{"compound": "BaMgTe2", "space_group": "Pnma", "method": "HSE06 with spin-orbit coupling", "minimum direct gap minus fundamental gap from HSE06 with spin-orbit coupling [eV]": 0.00, "HSE06 energy gap without minus with spin-orbit interaction [eV]": 0.14}
{"compound": "silicon monosulfide", "space_group": "Pnma", "method": "HSE06 with spin-orbit coupling", "minimum direct gap minus fundamental gap from HSE06 with spin-orbit coupling [eV]": 1.03, "HSE06 energy gap without minus with spin-orbit interaction [eV]": 0.00}
{"compound": "ordered SnSe0.5S0.5", "space_group": "P2_1/m", "method": "HSE06 with spin-orbit coupling", "minimum direct gap minus fundamental gap from HSE06 with spin-orbit coupling [eV]": 0.47, "HSE06 energy gap without minus with spin-orbit interaction [eV]": 0.02}
{"compound": "cadmium tin phosphide chalcopyrite", "method": "HSE06 with spin-orbit coupling", "minimum direct gap minus fundamental gap from HSE06 with spin-orbit coupling [eV]": 0.00, "HSE06 energy gap without minus with spin-orbit interaction [eV]": 0.01}
{"compound": "chalcopyrite ZnGeAs2", "space_group": "I-42d", "method": "HSE06 with spin-orbit coupling", "minimum direct gap minus fundamental gap from HSE06 with spin-orbit coupling [eV]": 0.00, "HSE06 energy gap without minus with spin-orbit interaction [eV]": 0.09}
{"compound": "In2S5", "space_group": "C2/m", "method": "HSE06 with spin-orbit coupling", "minimum direct gap minus fundamental gap from HSE06 with spin-orbit coupling [eV]": 0.25, "HSE06 energy gap without minus with spin-orbit interaction [eV]": 0.00}
{"compound": "AgAl3As2Te2", "space_group": "C2", "method": "HSE06 with spin-orbit coupling", "minimum direct gap minus fundamental gap from HSE06 with spin-orbit coupling [eV]": 0.00, "HSE06 energy gap without minus with spin-orbit interaction [eV]": 0.15}
{"compound": "Cs2Mg2Te3", "space_group": "C2/m", "method": "HSE06 with spin-orbit coupling", "minimum direct gap minus fundamental gap from HSE06 with spin-orbit coupling [eV]": 0.05, "HSE06 energy gap without minus with spin-orbit interaction [eV]": 0.09}